Computed values

- HfO2 (Pca21), Mg_Hf–Si_Hf pair: HSE06 hybrid DFT (remark: the host may rearrange around Mg_Hf–Si_Hf(0)) metastable acceptor ionization energy (0/-1) 2.18 eV, metastable E_c − ε(0/-1) 3.91 eV